First-principles data

| compound | system | theory | remark | change in electron barrier height on polarisation reversal (pointing away from the electrode minus towards it) [eV] | change in electron Schottky barrier height on polarization reversal, scaled to a thick film (P away from minus toward the electrode) [eV] | effective interfacial screening length [angstrom] |
|---|---|---|---|---|---|---|
| ferroelectric Pca2_1 Hf0.5Zr0.5O2(001) film sandwiched between Mo(110) electrodes under short-circuit conditions | 8 cation planes thick, ordered alloy, bcc Mo strained to fit the film, abrupt single-domain model, polarization counted from cubic fluorite, with 1 O added for each outermost cation at its top interface, at the top electrode | r²SCAN+rVV10 | this method missed its lab check; includes any change in the interface's bonding | 0.40 | 0.43 | 0.034 |